1. breakdown of CH2CH already adsorbed on Al/Co-terminated CoAl(110) into CH2* and CH*: optB88-vdW//rev-vdW-DF2 (remark: not checked against measurements) ΔE of reaction with adsorbates at infinite separation 0.26 eV
2. bimolecular gas-phase exchange PtCl2(CO)2 + Zn(C2H5)2 → Pt(C2H5)Cl(CO)2 + Zn(C2H5)Cl: CCSD(T)//ωB97X-D3(BJ) (remark: not checked against measurements) 298 K reaction enthalpy -114.1 kJ mol⁻¹
3. Au on W's site in amorphous WN, mean over sites: DFT (r2SCAN) (remark: not checked against measurements; a learned potential made the glass; some hops differ from the host atom's; only 1 site gave a value; sites were chosen for an easy hop of the host's atom) vacancy-mechanism activation energy referenced to W self-diffusion, ΔEm − Eb with Eb positive for attraction -0.83 eV
4. a 3-atom Mg cluster on Si(111), with one H on each top Si atom, lowest form found, unreacted with the surface: rev-vdW-DF2 (remark: the same calculation in r2SCAN+rVV10 missed its lab check) energy per atom to break the cluster up completely into isolated adatoms on the surface 0.16 eV, E_detach (one atom to an isolated adatom) 0.38 eV, excess energy per atom relative to the bulk metal 1.07 eV, cluster binding energy per atom with respect to atoms in vacuum (> 0 if bound) 0.31 eV
5. low-cristobalite SiO2 (101) facet terminated by single silanols at 4.9/nm², Cl atom (in ClH2Si; bonded to Si; accepting an H bond from O) of the adsorbed product of the step O-SiMe3* + SiH2Cl2 → O-SiH2Cl* + SiMe3Cl (earlier: SiMe3(NMe2) binds at O-H and loses NMe2 as HNMe2), coverage 0.61 per nm²: r2SCAN ΔSCF on r2SCAN+rVV10 geometries (remark: not checked against measurements; the product may have lower forms) chemical shift ΔEb of the chlorine 2p3/2 binding energy relative to chlorine bonded to silicon in SiH2Cl2 vapour -0.49 eV, ΔBE_initial(Cl 2p3/2) vs. Cl bonded to Si in SiH2Cl2(g) 0.21 eV, Cl 2p3/2 core-level shift minus its initial-state part, relative to Cl bonded to Si in gas-phase SiH2Cl2 -0.70 eV
6. a free-standing (100) film of 6 cation layers cut from polar orthorhombic (Pca21) Hf0.5Zr0.5O2, polar axis c, Hf and Zr in alternate planes, 1×2 cell, bare, doped with 1 Si for Hf per 51 Å² cell, dopants in the second cation layer at the face with the lower vacuum level before doping: one-shot HSE06 on r2SCAN+rVV10 orbitals and geometries (remark: not checked against measurements; the doped film is only metastable) reaction energy for Si doping from alpha-cristobalite, expelling monoclinic-phase HfO2 0.536 eV per Si
7. gaseous EtPO3H2, name: ethylphosphonic acid: ωB97M-V//ωB97X-D3(BJ) O 2p component of the MO emptied upon vertical ionization 76 %, C 2p component of the MO emptied upon vertical ionization 14 %, hole-orbital RMS radius (vertical ionisation) 1.6 angstrom
8. Ge(100)-(2×1):H with one H per dimer atom, reaction Ge-H* + GeCl4 → Ge-Cl* + GeHCl3, 1.28 nm² cell: rev-vdW-DF2//r2SCAN+rVV10 (remark: not checked against measurements) ΔE, separated reactants → adsorbed products -0.61 eV, E(separated products) − E(separated reactants) -0.31 eV, desorption energy of the gaseous by-product 0.30 eV
9. polar orthorhombic (Pca21) ZrO2 with Ba on 3.12% of the cation sites and compensating vacancies on 1.56% of the O sites, (111) film at -2% biaxial strain, one quasi-random Zr31BaO63 cell, lowest unconstrained path found for polarization reversal in 32 formula units: HSE06 on r2SCAN+rVV10 geometries (remark: not checked against measurements) ferroelectric switching barrier 28.3 meV per formula unit
10. amorphous mixed oxide of indium, gallium and zinc in the atomic proportions 1:1:4, O atom (neighbours Zn at 1.87 Å (which has 4 O), Zn at 2.07 Å (4 O), In at 2.10 Å (5 O), Zn at 2.44 Å (5 O); 3.99 Å from the defect) at an O vacancy (charge 0; the missing O was bonded to 1 Ga and 2 Zn; nearest metals Ga at 1.5 Å, Zn at 1.7 Å, Zn at 1.7 Å, Zn at 3.4 Å and Zn at 3.4 Å): LAK ΔSCF on r2SCAN geometries (remark: not checked against measurements; a learned potential made the glass) O 1s binding energy relative to the average for oxygen in the defect-free film -0.62 eV
11. gas-phase ion-pair formation e⁻ + TiCl2(OMe)2 → TiCl(OMe)2⁺ + Cl⁻ + e⁻: PBE0-D3(BJ)//ωB97X-D3(BJ) (remark: not checked against measurements) reaction threshold energy from thermochemistry at 0 K 7.94 eV
12. outward hydrogen transport at the (0001)-oriented ruthenium surface, the most weakly bound atom of an adsorbed layer of 15.7 H atoms/nm² (9 per cell), with the others left on the surface, from its most stable site up to 2.15 Å deep to that on the surface: rev-vdW-DF2 (remark: not checked against measurements) overall electronic energy barrier (w/o ZPVE) 0.07 eV, ΔZPE‡ 0.02 eV, preexponential factor A at 300 °C 9e+12 s⁻¹